- tetragonal HgZn4S5 in I-4: Stillinger-Weber (force field) lowest optical phonon frequency at Γ (imaginary shown as negative) 90.98 cm⁻¹
- rhombohedral Hf2ZnGa3 in R-3m: PET-MAD-S 1.6 (machine-learned potential) lowest optical phonon frequency at Γ (imaginary shown as negative) 78.08 cm⁻¹
- monoclinic CaMg5Se6 in C2/m, P = 4 GPa: DFT (PBEsol) lowest optical phonon frequency at Γ (imaginary shown as negative) 105.8 cm⁻¹, average ε∞ 6.605, mean long-wavelength refractive index 2.570
- Hf2NbTiN4 in Pmm2: SevenNet-0 (machine-learned potential) lowest optical phonon frequency at Γ (imaginary shown as negative) -121.5 cm⁻¹
- hexagonal TiNiGe in P-62m: DFT (PBEsol) lowest optical phonon frequency at Γ (imaginary shown as negative) 84.21 cm⁻¹
- K2PdS2 in Immm: DFT (PBEsol) lowest optical phonon frequency at Γ (imaginary shown as negative) 86.34 cm⁻¹, average ε∞ 5.777, mean long-wavelength refractive index 2.404
- cubic BaSrNb2O6 in Fm-3m, P = 7.5 GPa: DFT (PBEsol) lowest optical phonon frequency at Γ (imaginary shown as negative) 54.98 cm⁻¹
- orthorhombic BaAl2O4 in Ama2: DFT (r2SCAN) lowest optical phonon frequency at Γ (imaginary shown as negative) 35.12 cm⁻¹, average ε∞ 2.869, mean long-wavelength refractive index 1.694; vs measured: BaAl2O4 (P63): refractive index = 1.683 (at 589 nm)